orthorhombic BiGaS₄ (Cmmm)
functional: r2SCAN
mass per unit volume: 4.887 g cm⁻³
mean nearest-neighbour distance: 2.478 Å
a-axis length: 8.362 Å
cell parameter along the b axis: 8.486 Å
c: 3.897 Å
⟨dNN⟩ (S site, 3-fold coordination): 2.557 Å

Mg5S3Se2 (Immm)
functional: PBEsol
mass per unit volume: 3.369 g cm⁻³
mean nearest-neighbour distance: 2.609 Å
a-axis length: 3.735 Å
cell parameter along the b axis: 5.297 Å
c: 18.72 Å
⟨dNN⟩ (Mg site, 6-fold coordination): 2.646 Å